{"formula": "RhGa6", "sg": "C2/c, no. 15", "xc": "DFT-r2SCAN", "shear modulus [GPa]": 27, "Young's modulus [GPa]": 74}
{"formula": "CsNaSn2Sb2", "sg": "Pm", "xc": "r2SCAN+rVV10", "volume [Å³ per atom]": 40.6}
{"formula": "KBaBi", "sg": "F-43m, no. 216", "case": "temperature: 300", "xc": "DFT-r2SCAN", "lattice thermal conductivity along c at 300 K by the Boltzmann equation in r2SCAN [W/(m K)]": 2.69}
{"formula": "HfSn2Se4", "sg": "Pbam, no. 55", "xc": "r2SCAN+rVV10", "bulk modulus [GPa]": 21}
{"formula": "NaCuO2", "sg": "Cmcm, no. 63", "case": "(010) slab", "xc": "r2SCAN+U", "ionization potential [eV]": 4.28}
{"formula": "Cu2V2O7", "sg": "P2_1/c, no. 14", "xc": "r2SCAN+U", "energy of formation [eV per atom]": -1.77}
{"formula": "MnB4", "sg": "Immm", "xc": "DFT-r2SCAN", "shear modulus [GPa]": 257, "Young's modulus [GPa]": 593}
{"formula": "CsIrTaO6", "sg": "Imma, no. 74", "case": "(011) slab", "xc": "DFT-r2SCAN", "surface energy [J/m²]": 0.86}
{"formula": "GeSiB5", "sg": "C2/m, no. 12", "case": "(10-2) slab", "xc": "r2SCAN+rVV10", "surface energy [J/m²]": 2.42}
{"formula": "Ni6SiO8", "sg": "Fm-3m, no. 225", "case": "temperature: 300", "xc": "DFT-HSE06", "share of the heat-carrying phonons' scattering that is by four-phonon collisions at 300 K by the Boltzmann equation in HSE06 [%]": 3.8, "free path beyond which half of the heat is carried at 300 K by the Boltzmann equation in HSE06 [nm]": 92.5, "rise in the lattice thermal conductivity in HSE06 at 300 K with one isotope of each element [%]": 1.6}
{"formula": "Hf3Ti7O20", "sg": "P2/c", "case": "(010) surface", "xc": "DFT-r2SCAN", "surface energy [J/m²]": 1.01}
{"formula": "Ta3Al", "sg": "Pm-3n, no. 223", "xc": "DFT-r2SCAN", "bulk modulus [GPa]": 186}